[PBEsol on HSE06 geometries] hexagonal La2O3 (P-3m1), oxygen-oxygen pair (O_i–O_i), charge -1, spin 1/2, about C1 symmetry, nucleus: La with 8 O at 2.34 to 2.87 Å, 2.71 Å from the atom with the most spin (remark: this charge is never the stable one): Voronoi spin population of the atom = -0.003 electrons
[HSE06 hybrid DFT] diamond cubic Si (Fd-3m), Au on Si's site next to Te on Si's site, charge +1, spin 1, about C3v symmetry, nucleus: Si with 4 Si at 2.34 to 2.36 Å, 5.79 Å from the atom with the most spin, mean of 3 alike (remark: the ground state is unsure): Voronoi spin population of the atom = 0.020 electrons, integrated s spin density inside the atomic PAW sphere = 0.001 electrons, spin-up minus spin-down p occupation in the atom's PAW sphere = 0.009 electrons, d-orbital spin population in the atom's PAW sphere = 0.001 electrons
[DD-PBE0 on HSE06 geometries] monoclinic ZrO2, niobium-strontium pair (Nb_Zr–Sr_Zr), charge 0, spin 1/2, about C1 symmetry, nucleus: Nb with 7 O at 1.83 to 2.30 Å, part of the defect, 3.92 Å from the atom with the most spin (remark: this charge is never the stable one): Voronoi spin population of the atom = 0.000 electrons
[PBEsol on HSE06 geometries] 4H-SiC (P63mc), Ru on Si's site, 4H polytype, charge +1, spin 1/2, on the hexagonal site of Si, about C1 symmetry, nucleus: Si with 4 C at 1.88 to 1.91 Å, 3.1 Å from the atom with the most spin (remark: sensitive to the k-mesh): Voronoi spin population of the atom = 0.018 electrons
[HSE06 hybrid DFT] monoclinic HfO2, sulfur-titanium pair (S_O–Ti_Hf), charge +1, spin 1/2, on the O site with 3 Hf at a mean 2.08 Å, about C1 symmetry, nucleus: Ti with 6 O at 1.87 to 2.45 Å and 1 S at 2.32 Å, part of the defect, 2.32 Å from the atom with the most spin (remark: this charge is never the stable one): Voronoi spin population of the atom = 0.011 electrons, d-orbital spin population in the atom's PAW sphere = 0.011 electrons
[HSE06 hybrid DFT] MgO, boron-scandium pair (B_Mg–Sc_Mg), charge +1, spin 1/2, about Cs symmetry, nucleus: Sc with 6 O at 2.04 to 2.19 Å, part of the defect, 3.45 Å from the atom with the most spin: Voronoi spin population of the atom = -0.001 electrons, d-orbital spin population in the atom's PAW sphere = -0.003 electrons
[PBEsol on HSE06 geometries] hafnon (HfSiO4), aluminum-yttrium pair (Al_Si–Y_Hf), charge -1, spin 1/2, about Cs symmetry, nucleus: Al with 4 O at 1.70 to 1.79 Å, part of the defect, 1.79 Å from the atom with the most spin: Voronoi spin population of the atom = -0.006 electrons
[DD-PBE0 on HSE06 geometries] beta-Si3N4, germanium-magnesium pair (Ge_Si–Mg_Si), charge -1, spin 1/2, about Cs symmetry, nucleus: Si with 4 N at 1.73 to 1.74 Å, 3.31 Å from the atom with the most spin, mean of 2 alike: Voronoi spin population of the atom = 0.000 electrons
[HSE06 hybrid DFT] cubic Y2O3 (Ia-3), F on O's site next to F on O's site, charge -1, spin 1/2, about C1 symmetry, nucleus: Y with 4 O at 2.19 to 2.34 Å and 1 F at 2.34 Å, with the most spin: Voronoi spin population of the atom = 0.215 electrons, integrated s spin density inside the atomic PAW sphere = 0.013 electrons, spin-up minus spin-down p occupation in the atom's PAW sphere = 0.024 electrons, d-orbital spin population in the atom's PAW sphere = 0.119 electrons, f-projected spin magnetization within the atom's PAW sphere = 0.003 electrons
[r2SCAN on HSE06 geometries] Si2N2O (Cmc2_1), chromium replacing silicon (Cr_Si), charge -1, spin 3/2, about C1 symmetry, nucleus: Si with 1 O at 1.64 Å and 3 N at 1.69 to 1.74 Å, 2.99 Å from the atom with the most spin: Voronoi spin population of the atom = 0.011 electrons
[PBEsol on HSE06 geometries] HfZrO4 (Pc), tungsten-yttrium pair (W_Hf–Y_Hf), polar orthorhombic phase, Hf and Zr in alternate (001) planes, charge 0, spin 1/2, about C1 symmetry, nucleus: Y with 7 O at 2.15 to 2.36 Å, part of the defect, 3.8 Å from the atom with the most spin: Voronoi spin population of the atom = 0.003 electrons
[r2SCAN on HSE06 geometries] beta-Ga2O3 (C2/m), F on O's site next to Li on Ga's site, charge +1, spin 1, on the Ga site with 4 O at a mean 1.84 Å and the O site with 3 Ga at a mean 1.91 Å, about Cs symmetry, nucleus: Ga with 4 O at 1.82 to 1.89 Å, 1.89 Å from the atom with the most spin, mean of 2 alike: Voronoi spin population of the atom = -0.007 electrons